Simulation summary

crystal  space group  system  functional  result
tetragonal HfMgO4Zn  #91  -  r²SCAN+rVV10  bulk modulus B 160 GPa
CaTa2F12  P21  -  r²SCAN+rVV10  volume 14.2 Å3/atom
tetragonal MgO6TeTi  #102  -  r²SCAN  theoretical density 5.08 g/cc; decomposition energy (negative if stable) -19 meV/atom; cohesion energy 5.17 eV per atom
rhombohedral AgAl4Cu3O8  #166  -  r²SCAN  net magnetization 0.00 μB/atom
α-Fe6Ga5  -  (111) facet  r²SCAN  surface energy 1.64 J/m²
SrCa2Ru2O7  Cmc21  (100) surface  r²SCAN+rVV10  surface energy 1.07 J/m²
Hf3NiPt2AlSnSb  Imm2  -  r²SCAN  calculated band-gap energy 0.64 eV
NaTh2Ga2Ge2N2  R-3m  -  r²SCAN+rVV10  theoretical density 7.35 g/cc; decomposition energy (negative if stable) -10 meV/atom; cohesion energy 5.16 eV per atom; N(EF) 0.13 per eV per atom
monoclinic VO2 (vanadium dioxide)  #15  (11-2) facet, on: cation  r²SCAN+U  ΔE_ads(H2O) at a metal/metalloid cation site -1.01 eV; ΔE_ads(NH3) at a metal/metalloid cation site -1.35 eV; H2O adsorption energy minus NH3 adsorption energy on a metal/metalloid cation 0.35 eV
triclinic B4Ga2MgNiO12  #2  -  r²SCAN  volume 8.6 Å3/atom
trigonal C2Hf6N6Ti3  #162  -  r²SCAN  net magnetization 0.00 μB/atom
rhombohedral BaSnF6 (barium hexafluorostannate)  #148  -  r²SCAN  net magnetization 0.00 μB/atom
orthorhombic ordered In0.25Ga0.75N  #31  (120) facet  r²SCAN  surface energy 1.78 J/m²
tetragonal CeCoO4  #88  -  r²SCAN+U  bulk modulus B 165 GPa
Fe12SiO(OH)26  Cm  -  r²SCAN+U+rVV10  calculated smallest direct gap 1.15 eV
Ba3Sc2Te2O12  P-4m2  -  r²SCAN  volume 14.0 Å3/atom